Computed values

At the HISS level, orthorhombic Ag2Se3Si in Cmc2_1 shows a calculated band-gap energy of 2.03 eV.
According to HISS, Bi replacing Te (BiTe) in tetragonal K2Li2SeTe in P4mm (1 in every 4 substituted) has a calculated widest gap in the density of states around EF of 1.866 eV, a calculated occupied-unoccupied gap of 0.000 eV, a total spin moment per cell of 1 μB and a maximum site-projected spin moment of 0.406 μB.
At the PET-OMat-S (machine-learned potential) level, the (001) surface of monoclinic Hf2N2Ti in C2/m (16.9 Å thick film) shows a surface formation energy of 2.02 J/m2.
According to DFT (PBEsol), a (110) film of Zr5NO2 (about 10 Å thick (on the ordered crystal's own axes), with C for the outermost O) has a work function of 3.29 eV.